DFT results

* LuOs₂Si₂ (space group I4/mmm, #139), geometry optimized at the r²SCAN level: HSE06 hybrid DFT product of bulk resistivity and electron mean free path for current along a, with constant mean free path 15.1 ×10⁻¹⁶ Ω m², c-axis ρ₀λ figure of merit in the constant-mean-free-path approximation 9.90 ×10⁻¹⁶ Ω m², product of bulk resistivity and electron mean free path ρ_0λ (constant λ, conductivity averaged over directions) 12.9 ×10⁻¹⁶ Ω m²
* tetragonal Al₃Zr, geometry optimized at the r²SCAN level: LAK product of bulk resistivity and electron mean free path for current along a, with constant mean free path 16.3 ×10⁻¹⁶ Ω m², c-axis ρ₀λ figure of merit in the constant-mean-free-path approximation 29.7 ×10⁻¹⁶ Ω m², product of bulk resistivity and electron mean free path ρ_0λ (constant λ, conductivity averaged over directions) 19.2 ×10⁻¹⁶ Ω m²
* Mg₂Cu (space group Fddd, #70), lattice parameters ordered a < b < c: r2SCAN meta-GGA (remark: not checked against measurements) product of bulk resistivity and electron mean free path for current along a, with constant mean free path 12.0 ×10⁻¹⁶ Ω m², ρλ along the b axis at constant λ 13.9 ×10⁻¹⁶ Ω m², c-axis ρ₀λ figure of merit in the constant-mean-free-path approximation 17.1 ×10⁻¹⁶ Ω m², (ρ₀λ)_avg, average over transport directions, constant mean free path 14.1 ×10⁻¹⁶ Ω m²
* C14 Laves phase ScRe₂, geometry optimized at the r²SCAN level: r²SCAN + spin-orbit coupling product of bulk resistivity and electron mean free path for current along a, with constant mean free path 14.9 ×10⁻¹⁶ Ω m², c-axis ρ₀λ figure of merit in the constant-mean-free-path approximation 12.9 ×10⁻¹⁶ Ω m², product of bulk resistivity and electron mean free path ρ_0λ (constant λ, conductivity averaged over directions) 14.2 ×10⁻¹⁶ Ω m²
* YNiAl₂ (space group Cmcm, #63), after r2SCAN structural relaxation, unit cell with a < c < b: r²SCAN + spin-orbit coupling product of bulk resistivity and electron mean free path for current along a, with constant mean free path 12.1 ×10⁻¹⁶ Ω m², ρλ along the b axis at constant λ 19.8 ×10⁻¹⁶ Ω m², c-axis ρ₀λ figure of merit in the constant-mean-free-path approximation 27.6 ×10⁻¹⁶ Ω m², product of bulk resistivity and electron mean free path ρ_0λ (constant λ, conductivity averaged over directions) 17.7 ×10⁻¹⁶ Ω m²
* Zr₅Sb₃P (space group P6₃/mcm, #193), geometry optimized at the r²SCAN level: r2SCAN meta-GGA product of bulk resistivity and electron mean free path for current along a, with constant mean free path 23.7 ×10⁻¹⁶ Ω m², c-axis ρ₀λ figure of merit in the constant-mean-free-path approximation 14.2 ×10⁻¹⁶ Ω m², product of bulk resistivity and electron mean free path ρ_0λ (constant λ, conductivity averaged over directions) 19.4 ×10⁻¹⁶ Ω m²
* Au3Zn (space group Cmce), r2SCAN structure, axes c < b < a: LAK product of bulk resistivity and electron mean free path for current along a, with constant mean free path 17.7 ×10⁻¹⁶ Ω m², ρλ along the b axis at constant λ 15.9 ×10⁻¹⁶ Ω m², c-axis ρ₀λ figure of merit in the constant-mean-free-path approximation 16.5 ×10⁻¹⁶ Ω m², product of bulk resistivity and electron mean free path ρ_0λ (constant λ, conductivity averaged over directions) 16.7 ×10⁻¹⁶ Ω m²
* BaPd₄B (space group Pnma, #62), relaxed using the r2SCAN functional, b the shortest axis and c the longest: HSE06 hybrid DFT product of bulk resistivity and electron mean free path for current along a, with constant mean free path 18.9 ×10⁻¹⁶ Ω m², ρλ along the b axis at constant λ 34.1 ×10⁻¹⁶ Ω m², c-axis ρ₀λ figure of merit in the constant-mean-free-path approximation 62.0 ×10⁻¹⁶ Ω m², product of bulk resistivity and electron mean free path ρ_0λ (constant λ, conductivity averaged over directions) 30.5 ×10⁻¹⁶ Ω m²